DFT results

Crystal; Space group; Case; Functional; Result
ScPt₂Al₃; P6/mmm; constrained to the YPt₂Al₃ lattice; GGA-PBEsol; bulk resistivity × MFP, c direction 13.74 10⁻¹⁶ Ω m²
GaScGe2O7; C2; -; r²SCAN; electron band mass 0.39 mₑ